Calculated properties

We ran HSE on monoclinic AgZnGaTe3 (silver zinc gallium telluride) (space group Cm, no. 8) and found that its unit-cell parameter a is 14.60 Å, its lattice parameter b is 4.367 Å, its lattice constant c is 6.323 Å, its ρ is 5.715 g/cm^3, its avg. NN distance rNN is 2.650 Å and its conventional-cell β is 115.6 degrees.
We ran r²SCAN on monoclinic ordered In0.875Ga0.125P (space group Cm, no. 8) and found that its unit-cell parameter a is 27.13 Å, its lattice parameter b is 4.135 Å and its lattice constant c is 7.170 Å.
When the point defect As_N in rhombohedral Ba6PdN (barium palladium nitride) (space group R-3, no. 148) (sublattice concentration 1/4) is calculated with r²SCAN, the unit-cell parameter a is 7.654 Å, the lattice constant c is 22.05 Å, the doped-site bond distance d_avg, averaged over the 6 nearest neighbours is 3.219 Å and the relative change in volume per atom is 4.643 %.
When Cd substituting for Au in Au2Pd3Sn2 (space group C2/m) (1 in 8) is calculated with r²SCAN, the unit-cell parameter a is 8.871 Å, the lattice parameter b is 4.163 Å, the lattice constant c is 6.846 Å, the doped-site bond distance d_avg, averaged over the 12 nearest neighbours is 3.002 Å and the relative change in volume per atom is 1.136 %.
When TiTe (space group Pnma) is calculated with r²SCAN, the unit-cell parameter a is 6.790 Å, the lattice parameter b is 3.784 Å, the lattice constant c is 6.718 Å, the ρ is 6.753 g/cm^3, the avg. NN distance rNN is 2.702 Å and the shortest interatomic distance d_min is 2.702 Å.
When the point defect As_Ru in tetragonal Ru-Al compound Ru2Al3 (space group I4/mmm, no. 139) (dopant: As, 10%) is calculated with r²SCAN, the unit-cell parameter a is 3.117 Å, the lattice constant c is 14.21 Å, the doped-site bond distance d_avg, averaged over the 14 nearest neighbours is 2.863 Å and the relative change in volume per atom is 2.116 %.
We ran r²SCAN on rhombohedral Sr6V4AsO15 (space group R3m, no. 160) and found that its unit-cell parameter a is 5.631 Å and its lattice constant c is 42.19 Å.
We ran r²SCAN on the point defect Ge_P in tetragonal ordered InP0.25As0.5Sb0.25 (space group P-4m2, no. 115) (sublattice concentration 1/4) and found that its unit-cell parameter a is 4.358 Å, its lattice constant c is 12.44 Å, its doped-site bond distance d_avg, averaged over the 4 nearest neighbours is 2.608 Å and its relative change in volume per atom is 0.657 %.
When the point defect Mn_Ru in monoclinic LiLa2RuO6 (lithium lanthanum ruthenium oxide) (space group C2/m, no. 12) (sublattice concentration 1/4) is calculated with r²SCAN (remark: not the ground state), the unit-cell parameter a is 9.565 Å, the lattice parameter b is 5.471 Å, the lattice constant c is 5.585 Å, the doped-site bond distance d_avg, averaged over the 6 nearest neighbours is 1.896 Å and the relative change in volume per atom is -1.652 %.
When Se substituting for Te (site 3 of 4) in Mo3VTe8 (space group P-6m2) (1 in 24) is calculated with r2SCAN+rVV10, the unit-cell parameter a is 3.546 Å, the lattice constant c is 28.20 Å, the doped-site bond distance d_avg, averaged over the 3 nearest neighbours is 2.546 Å and the relative change in volume per atom is -0.769 %.
When Ti5Ru6As (space group Immm) is calculated with r²SCAN, the unit-cell parameter a is 4.311 Å, the lattice parameter b is 6.098 Å, the lattice constant c is 12.97 Å, the ρ is 8.970 g/cm^3, the avg. NN distance rNN is 2.634 Å and the shortest interatomic distance d_min is 2.632 Å.
We ran r²SCAN on the point defect Au_Ru in rhombohedral Sr-Ru-Ir-Ga compound SrRuIr2Ga4 (space group R-3m, no. 166) (sublattice concentration 1/4) and found that its unit-cell parameter a is 4.231 Å, its lattice constant c is 27.63 Å, its doped-site bond distance d_avg, averaged over the 8 nearest neighbours is 2.671 Å and its relative change in volume per atom is 1.023 %.
When Ag substituting for Fe in tetragonal Fe2B (space group I4/mcm) (1 in 16) is calculated with r²SCAN, the unit-cell parameter a is 5.136 Å, the lattice constant c is 4.283 Å, the doped-site bond distance d_avg, averaged over the 15 nearest neighbours is 2.584 Å and the relative change in volume per atom is 2.959 %.
When the point defect Ru_Nb (site 2 of 2) in orthorhombic Nb-Ir compound NbIr (space group Pmma, no. 51) (sublattice concentration 1/12) is calculated with r²SCAN, the unit-cell parameter a is 13.70 Å, the lattice parameter b is 2.838 Å, the lattice constant c is 4.837 Å, the doped-site bond distance d_avg, averaged over the 12 nearest neighbours is 2.782 Å and the relative change in volume per atom is -1.221 %.
When Ti2Ru3BiSb (space group Cm) is calculated with HSE, the unit-cell parameter a is 7.637 Å, the lattice parameter b is 4.407 Å, the lattice constant c is 7.504 Å, the ρ is 10.20 g/cm^3, the avg. NN distance rNN is 2.618 Å and the average nearest-neighbor distance around Sb (CN = 11) is 2.885 Å.
We ran GGA-PBEsol on the point defect Eu_Tm in hexagonal thulium trihydride (space group P63/mmc, no. 194) (sublattice concentration 1/6) and found that its unit-cell parameter a is 3.592 Å, its lattice constant c is 6.460 Å, its doped-site bond distance d_avg, averaged over the 11 nearest neighbours is 2.269 Å and its relative change in volume per atom is 2.632 %.